Crystal & Symmetry & Case & Method & Remark & Result \\
\hline
tetragonal ScIrSn & P4/nmm, tetragonal & Zr-on-Sc substitution (ZrSc), 1 in 8 & rVV10 & doubtful: the average over energy may be far from the value at the Fermi level itself, and can even change the other way & electronic density of states near the Fermi level (within about 0.4 eV) 0.466 states/eV per atom \\
monoclinic NiAgS$_4$ & P2/c, monoclinic & neutral Ni-on-Ag antisite defect (NiAg), 24-atom cell & DFT-r2SCAN & - & electronic density of states near the Fermi level (within about 0.4 eV) 0.466 states/eV per atom \\
tetragonal Sc$_3$Zn$_2$In (110) surface & P4/mmm, tetragonal & 11.7 Å film & HSEsol & - & theoretical band-gap energy 0.00 eV \\
spinel nickel orthogermanate & - & B-on-Ge substitution (BGe), 1 in 4 & PBEsol+U & - & total spin moment per cell 15 Bohr magnetons; largest on-site spin moment 1.766 Bohr magnetons \\